## IrCo2Ni2Al5 (P4mm), (110) surface, 8.2 Å film
DFT-r2SCAN results
near-Fermi-level density of states (DOS, window half-width ≈ 0.2 eV): 0.407 states/eV per atom
electron spin polarization in an energy window around E_F: 14.82 %
maximum local spin moment: 1.162 μ_B